Simulation summary

crystal	space group	functional	result
Nd4Rh4Ge3	C2/c	r2SCAN	C44 47.8 GPa; C55 46.6 GPa; C66 38.8 GPa; C15 -8.6 GPa; C25 14.0 GPa; C35 1.8 GPa
RbMn5S8	P1	r2SCAN	effective density of states at the valence band edge at 300 K 7.9e+19 cm^-3; energy offset ΔE to the next same-spin valence band 0.06 eV; absolute VBM↑–VBM↓ separation 0.13 eV
NiCr2S4	C2/m	r2SCAN	slope of Eg versus pressure -31.8 meV/GPa; calculated bandgap volume deformation potential αV 2.54 eV; calculated aV (lowest direct gap) 1.46 eV; slope of ln(magnetic moment) vs. ln(volume) 0.47; bulk modulus B 79.9 GPa
Y3ScMg6	P21/m	r2SCAN	average Bader charge of Y 0.96 e; average Bader charge of Sc 0.82 e; average Bader charge of Mg -0.62 e
Ca2GePt4Sb3	P-4m2	r2SCAN	width of the hyperbolic frequency range 0.00 eV; mean ε2 over 800–2500 nm (interband only, no Drude term) 28
Sc5HfAl6	Immm	r2SCAN	DOS at the Fermi level 0.45 per eV per atom
Ce2Cs2Se6U	C2/m	HSE06	calculated band gap 2.63 eV
BrCuN	P2_1/c	r²SCAN+rVV10	electron effective mass m* 1.10 m_e
GePrSc	I4/mmm	r2SCAN	EFG Vzz (Sc) 1.29 ×10²¹ V/m²; (Vxx − Vyy)/Vzz at the Sc site 0.74; magnitude of the Sc quadrupole coupling constant 6.88 MHz; highest NQR transition frequency for Sc 1.39 MHz; EFG Vzz (Ge) -0.72 ×10²¹ V/m²; (Vxx − Vyy)/Vzz at the Ge site 0.00
Cu2MgS2	P-3m1	r²SCAN with spin–orbit coupling	spin splitting ΔEVB 0.00 meV; valence-band linear Rashba/Dresselhaus spin-splitting coefficient 0.00 eV Å; conduction band spin-splitting energy 0.00 meV; CB spin-splitting coefficient α 0.00 eV Å
Ag2B2Pt5Zn	P4/mbm	r2SCAN	width of the hyperbolic frequency range 0.00 eV; mean ε2 over 800–2500 nm (interband only, no Drude term) 41
Cs2Nd2PaSe6	C2/m	r²SCAN+rVV10 shifted to the HSE06 gap	refractive index along c* at a wavelength of 589 nm 2.15; refractive index at 589 nm for light polarized along a 2.51; index of refraction along b at a wavelength of 589 nm 2.51